Crystal & Space group & Case & Method & Remark & Result \\
\hline
Y2Zr5N8 & C2/m & - & r2SCAN & - & formation energy -1.85 eV per atom \\
YAuO2 & R-3m & - & derived from a search for surface states (r2SCAN) & - & share of the crystal's semilocal gap that the face keeps 99 % \\
Hf3Mo9N16 & P2/m & - & r2SCAN & - & volume 11.2 Å³ per atom \\
NaAgNi2V2O8 & P21/m & - & HSE06 & - & calculated least direct gap 3.70 eV; calculated band gap with spin-orbit coupling 3.63 eV \\
Cs3TiMo2(SO4)6 & P-1 & - & r2SCAN+U & the magnetic order is undecided & largest atomic moment 1.80 μB; magnetisation 0.14 T; lead of parallel spins over the best other order 0.0 meV per magnetic atom \\
Sr4AgInTe2O12 & P-1 & - & the study of doping limits (r2SCAN, against HSE06's band edges) & - & n-type doping limit below the conduction-band bottom 0.91 eV \\
MgBeSi2P4 & I-4 & (100) surface & r2SCAN & - & ionization potential 5.02 eV \\
Mo2MnSi2 & P4/mbm & (201)-oriented surface & r2SCAN & - & surface energy 2.03 J/m² \\
Ca2HfO4 & Pbca & (001)-oriented surface & r2SCAN & - & semilocal electron affinity -0.02 eV; semilocal ionisation energy 4.94 eV \\
LiFeIr3Al & Amm2 & (013)-oriented surface & r2SCAN & - & surface energy 2.58 J/m² \\
NiAl2GeO6 & R3 & - & r2SCAN+U & - & volume 9.0 Å³ per atom \\
Li3Nb2V5Pd4 & Pmma & - & r2SCAN & the magnetic order is undecided & largest atomic moment 0.64 μB; magnetisation 0.00 T; size of the spin polarisation at Fermi level 0.00 %; lead of parallel spins over the best other order -3 meV per magnetic atom \\
tantalum(V) oxide & Pm-3m & - & HSE06 & - & net magnetic moment 0.00 μB per atom \\
calcium scandium germanate garnet & - & - & r2SCAN & - & calculated band gap 4.30 eV \\
Sc11Nb3O24 & P1 & - & r2SCAN & - & bulk modulus 182 GPa \\
Ba4Pd2TiO8 & Immm & - & HSE06 & - & formation energy -2.34 eV per atom \\